Simulation summary

| compound | space group | method | shear modulus [GPa] | Young's modulus [GPa] |
|---|---|---|---|---|
| Sr5Sn2P6 | Pbam | r²SCAN+rVV10 | 30 | 76 |
| ZrAsTe | Immm | r²SCAN+D4 | 47 | 115 |
| ordered Mg0.4Cd0.2Zn0.4Se | Imm2 | r²SCAN+rVV10 | 20 | 55 |
| CuBeGaSe3 | Cm | r²SCAN+rVV10 | 38 | 98 |
| Ni4Si | Cmmm | r2SCAN | 99 | 260 |
| ScTaN2 | P6_3/mmc | r2SCAN | 211.5 | 511 |
| Mg2CoV2O8 | Cmce | r²SCAN+U | 67 | 171 |
| Zn3MnS4 | I-42m | r²SCAN+U | 30 | 78 |
| CuMoO4-III | P-1 | r²SCAN+U | 54 | 139 |
| AgIn2AsS2 | I-4m2 | r²SCAN+rVV10 | 17 | 47 |
| pyrochlore Tl2Ru2O7 | - | r2SCAN | 82 | 212 |
| Nb3P2 | Pnma | r²SCAN+rVV10 | 96 | 250 |